Simulation summary

amorphous SiO2 with 4.1 OH per nm², C atom (in a molecule with no bond to the surface; bonded to 2 H and 2 C; one of 2 alike) of intact adsorbed BuNH2, coverage 0.69 per nm² by r2SCAN ΔSCF on r2SCAN+rVV10 geometries (remark: not checked against measurements; one small patch, and a learned potential made the glass; the surface is metastable, as it has a lower form) -> core-level C 1s binding-energy shift (relative to C bonded to 2 H and 2 C in gaseous BuNH2, 1.52 and 1.52 Å from its heavy neighbours) -0.71 eV, initial-state part of the C 1s shift (relative to C bonded to 2 H and 2 C in gaseous BuNH2, 1.52 and 1.52 Å from its heavy neighbours) 0.10 eV, final-state (screening) part of the C 1s shift (relative to C bonded to 2 H and 2 C in gaseous BuNH2, 1.52 and 1.52 Å from its heavy neighbours) -0.81 eV